HISS gives osmium incorporated on the aluminum sublattice (Os_Al) in sapphire (Al₂O₃) (total magnetic moment 1 μB for q = -2 and 0 μB for q = -3) (remark: one charge is never the lowest (negative U); a lower electronic state was found; the carrier changes its orbital on the way; one vibration describes it poorly; such barriers missed their lab check, and real ones can be far lower) a classical electron-capture energy barrier from the crossing of the configuration-coordinate curves, initial charge -2 of 0.77 eV, a Marcus electron-capture barrier, q = -2 of 0.22 eV and an E_b (Marcus), hole capture, q = -3 of 1.97 eV. HISS predicts that the vacancy–niobium complex (Vac_O–Nb_Hf) in m-HfO₂ (at the O site with 3 Hf neighbors (average distance 2.08 Å), spin moment 0 μB in the +3 charge state and 1 μB in the +2 charge state) (remark: the pair isn't bound at some charges; from an extrapolated curve; such barriers missed their lab check, and real ones can be far lower) has a classical electron-capture energy barrier from the crossing of the configuration-coordinate curves, initial charge +3 of 0.82 eV. r2SCAN gives Zr on Si's site in β-Si3N4 (P63/m) (net spin 0 μB at charge 0 and 1 μB at charge -1) (remark: such barriers missed their lab check, and real ones can be far lower) a classical electron-capture energy barrier from the crossing of the configuration-coordinate curves, initial charge 0 of 0.06 eV, a Marcus electron-capture barrier, q = 0 of 0.02 eV and a ΔE_b for hole capture, q = -1 (classical, from potential energy curves along the configuration coordinate) of 2.36 eV. HISS predicts that an interstitial molybdenum atom (Moᵢ) in 4H-CSi (P6₃mc, hexagonal) (total magnetic moment 2 μB for q = +2 and 1 μB for q = +1) (remark: the spin is unsure; the carrier changes its orbital on the way; from an extrapolated curve; such barriers missed their lab check, and real ones can be far lower) has a ΔE_b for hole capture, q = +1 (classical, from potential energy curves along the configuration coordinate) of 0.55 eV. DD-r2SCAN predicts that Au on Si's site next to Te on Si's site in diamond cubic Si (Fd-3m) (net spin 2 μB at charge +1 and 1 μB at charge 0) (remark: the spin is unsure; from an extrapolated curve; such barriers missed their lab check, and real ones can be far lower) has a classical electron-capture energy barrier from the crossing of the configuration-coordinate curves, initial charge +1 of 0.53 eV and a ΔE_b for hole capture, q = 0 (classical, from potential energy curves along the configuration coordinate) of 0.20 eV. r2SCAN gives B on Si's site next to a vacancy of O in alpha-quartz SiO2 (P3221) (net spin 1 μB at charge 0 and 0 μB at charge -1) (remark: the pair isn't bound at some charges; one vibration describes it poorly; such barriers missed their lab check, and real ones can be far lower) a classical electron-capture energy barrier from the crossing of the configuration-coordinate curves, initial charge 0 of 0.08 eV, a Marcus electron-capture barrier, q = 0 of 0.00 eV, a ΔE_b for hole capture, q = -1 (classical, from potential energy curves along the configuration coordinate) of 0.77 eV and an E_b (Marcus), hole capture, q = -1 of 0.53 eV. HISS predicts that ruthenium incorporated on the gallium sublattice (Ru_Ga) in wurtzite GaN (N↑ − N↓ equivalent to 3 μB at q = 0 and 4 μB at q = -1, higher-lying local minimum at q = 0) (remark: a lower electronic state was found; the spin is unsure; from an extrapolated curve; such barriers missed their lab check, and real ones can be far lower) has a ΔE_b for hole capture, q = -1 (classical, from potential energy curves along the configuration coordinate) of 1.20 eV. HSE06 predicts that Fe on Ga's site in InGaZnO4 (P2/m) (with its cations ordered, net spin 4 μB at charge +1 and 5 μB at charge 0) (remark: such barriers missed their lab check, and real ones can be far lower) has a classical electron-capture energy barrier from the crossing of the configuration-coordinate curves, initial charge +1 of 0.27 eV, a Marcus electron-capture barrier, q = +1 of 0.44 eV, a ΔE_b for hole capture, q = 0 (classical, from potential energy curves along the configuration coordinate) of 0.02 eV and an E_b (Marcus), hole capture, q = 0 of 0.04 eV.